Computed values

According to DFT (PBEsol), a (100) film of BaRuIrAs2 (about 8 Å thick) has a work function φ of 3.94 eV.

At the DFT-LDA level, the (10-10) surface of Ni2CuIn2 [P-3m1] (10.7 Å film) shows a work function φ of 4.57 eV.

At the r2SCAN+rVV10 level, a (0 1 0) slab of Rh4NiZn intermetallic [C2/m, monoclinic] (film 3.9 angstroms in thickness) shows a work function φ of 4.33 eV.

According to HSE12s, a (1 0 0) slab of LaPdZnGa2 intermetallic [I-4m2, tetragonal] (film 4.3 angstroms in thickness) has a work function φ of 3.83 eV.